Q: What does rev-vdW-DF2 give for the reaction H2O* + O* → 2 OH* on Ru(0001) precovered with 11.8 O per nm² (1.02 nm² cell)?
A: The O-H distance in the transition state (breaking bond) is 1.21 Å, the H-O distance in the transition state (forming bond) is 1.22 Å, the magnitude of the transition state's imaginary frequency (rigid slab) is 803 cm-1, the net Bader charge on the adsorbate in the transition state is -0.76 e and the zero-point correction to the forward barrier is -0.12 eV.

Q: What does rev-vdW-DF2 give for the reaction Mo(OH)Cl4* → MoOCl4* + H* on Mo/Si-terminated tetragonal MoSi2(110)?
A: The O-H distance in the transition state (breaking bond) is 1.34 Å, the magnitude of the transition state's imaginary frequency (rigid slab) is 1402 cm-1, the net Bader charge on the adsorbate in the transition state is -1.40 e and the zero-point correction to the forward barrier is -0.16 eV.

Task: estimate the rev-vdW-DF2 result for the decomposition of surface-bound H2O to surface-bound OH and hydrogen adatom on Ir(211).
Answer: O-H distance in the transition state (breaking bond) 1.41 Å, magnitude of the transition state's imaginary frequency (rigid slab) 1079 cm-1, net Bader charge on the adsorbate in the transition state -0.16 e and zero-point correction to the forward barrier -0.18 eV

Q: What does rev-vdW-DF2 give for the reaction CH3OH* → CH3O* + H* on Mo(110) precovered with 7.1 F per nm² (1.12 nm² cell) (remark: the barrier may be too high, as the path starts above the reactants' lowest state; the layer rearranges into a higher form than its reference, and a lower one may exist)?
A: The O-H distance in the transition state (breaking bond) is 1.20 Å, the magnitude of the transition state's imaginary frequency (rigid slab) is 1175 cm-1, the net Bader charge on the adsorbate in the transition state is -0.28 e and the zero-point correction to the forward barrier is -0.20 eV.

Q: What does rev-vdW-DF2 give for the reaction OH* → H* + O* on Al/Ni-terminated NiAl(110)?
A: The O-H distance in the transition state (breaking bond) is 1.40 Å, the magnitude of the transition state's imaginary frequency (rigid slab) is 1103 cm-1, the net Bader charge on the adsorbate in the transition state is -1.29 e and the zero-point correction to the forward barrier is -0.16 eV.

Task: estimate the rev-vdW-DF2 result for H2O* → OH* + H* on O-precovered, Si-terminated CoSi2(111) (10.8 O/nm²) (1.12 nm² cell) (remark: the layer has a lower arrangement that the search missed; the barrier may be too high, as the path starts above the reactants' lowest state; the surface itself rearranges; counts from the reactant's rearranged layer; the top may be too high, as its layer is in a higher form than the reactant's; may include a further rebuilding of the surface).
Answer: O-H distance in the transition state (breaking bond) 1.29 Å, magnitude of the transition state's imaginary frequency (rigid slab) 1289 cm-1, net Bader charge on the adsorbate in the transition state -0.37 e and zero-point correction to the forward barrier -0.20 eV

Q: What does rev-vdW-DF2 give for the reaction CH3COH* → CH3CO* + H* on Rh(111)?
A: The O-H distance in the transition state (breaking bond) is 1.40 Å, the magnitude of the transition state's imaginary frequency (rigid slab) is 1189 cm-1, the net Bader charge on the adsorbate in the transition state is 0.00 e and the zero-point correction to the forward barrier is -0.21 eV.

Task: estimate the rev-vdW-DF2 result for the splitting of surface-bound H2O into surface-bound OH and one hydrogen adatom on the (001) face of beta-Mo2N terminated by molybdenum and nitrogen.
Answer: O-H distance in the transition state (breaking bond) 1.34 Å, magnitude of the transition state's imaginary frequency (rigid slab) 1344 cm-1, net Bader charge on the adsorbate in the transition state -0.48 e and zero-point correction to the forward barrier -0.22 eV

Q: What does rev-vdW-DF2 give for the reaction Hacac* → acac* + H* on Sc/Si-terminated ScSi(010) (axes c < a < b) (Hacac: acetylacetone (enol), acac: acetylacetonate) (remark: the program warned about an electronic state)?
A: The O-H distance in the transition state (breaking bond) is 1.41 Å, the magnitude of the transition state's imaginary frequency (rigid slab) is 1034 cm-1, the net Bader charge on the adsorbate in the transition state is -1.83 e and the zero-point correction to the forward barrier is -0.16 eV.

Task: estimate the rev-vdW-DF2 result for the reaction H2O* → OH* + H* on W(110).
Answer: O-H distance in the transition state (breaking bond) 1.18 Å, magnitude of the transition state's imaginary frequency (rigid slab) 1163 cm-1, net Bader charge on the adsorbate in the transition state -0.34 e and zero-point correction to the forward barrier -0.18 eV

Task: estimate the rev-vdW-DF2 result for the decomposition of surface-bound CH3C(CH3)OH to surface-bound CH3C(CH3)O and hydrogen adatom on Ni(111).
Answer: O-H distance in the transition state (breaking bond) 1.39 Å, magnitude of the transition state's imaginary frequency (rigid slab) 1232 cm-1, net Bader charge on the adsorbate in the transition state -0.30 e and zero-point correction to the forward barrier -0.21 eV

Task: estimate the rev-vdW-DF2 result for OH* dissociation to H* and O* on the Si-terminated Mo3Si(110) surface.
Answer: O-H distance in the transition state (breaking bond) 1.38 Å, magnitude of the transition state's imaginary frequency (rigid slab) 1440 cm-1, net Bader charge on the adsorbate in the transition state -1.22 e and zero-point correction to the forward barrier -0.18 eV

Task: estimate the rev-vdW-DF2 result for the reaction OH* → H* + O* on Al-terminated Al3Ta(110).
Answer: O-H distance in the transition state (breaking bond) 1.33 Å, magnitude of the transition state's imaginary frequency (rigid slab) 1390 cm-1, net Bader charge on the adsorbate in the transition state -1.51 e and zero-point correction to the forward barrier -0.18 eV

Q: What does rev-vdW-DF2 give for the reaction CH3OH* → CH3O* + H* on Co/Si-terminated CoSi(100)?
A: The O-H distance in the transition state (breaking bond) is 1.33 Å, the magnitude of the transition state's imaginary frequency (rigid slab) is 1105 cm-1, the net Bader charge on the adsorbate in the transition state is -0.44 e and the zero-point correction to the forward barrier is -0.21 eV.

Q: What does rev-vdW-DF2 give for CH3OH* → CH3O* + H* on the Al-terminated RuAl(100) surface?
A: The O-H distance in the transition state (breaking bond) is 1.25 Å, the magnitude of the transition state's imaginary frequency (rigid slab) is 1169 cm-1, the net Bader charge on the adsorbate in the transition state is -0.55 e and the zero-point correction to the forward barrier is -0.18 eV.

Task: estimate the rev-vdW-DF2 result for the decomposition of surface-bound CHOH to surface-bound HCO and hydrogen adatom on Cu(111).
Answer: O-H distance in the transition state (breaking bond) 1.41 Å, magnitude of the transition state's imaginary frequency (rigid slab) 1250 cm-1, net Bader charge on the adsorbate in the transition state -0.22 e and zero-point correction to the forward barrier -0.19 eV